Calculated properties

V_N–H complex near the Si3N4/polar GaN interface, a-Si3N4/GaN(0001) Ga-face, interface 1, 5.1 Å into the a-Si3N4 / HISS (remark: one site in one model; includes a wider rearrangement of the stack; the carrier is trapped on other atoms nearby; the passivant doesn't stay bonded at the defect; its rebonding leaves an atom further out short of a bond; its depth differs with its charge; not checked against measurements) / binding energy (positive if bound) relative to a free H atom (charge +2 before and after) 4.84 eV